Within r2SCAN+rVV10//rev-vdW-DF2, the elementary step Al(CH₃CH(CH₂)CH₃)(Cp)* → Al(Cp)* + CH₃CH(CH₂)CH₃* on the Al/Ni termination of NiAl(110) (remark: the same calculation in rev-vdW-DF2 missed its lab check) is found to have an intrinsic activation energy of the surface step, from the adsorbed reactant of 0.31 eV.
the gas-phase dissociative electron attachment e⁻ + TaF(NH2) → TaF⁻ + NH2 was studied in r2SCAN-D4//ωB97X-D3(BJ) (remark: not checked against measurements; a ground state's spin is unsure), where its E_th (thermochemical, 0 K) equals 3.95 eV.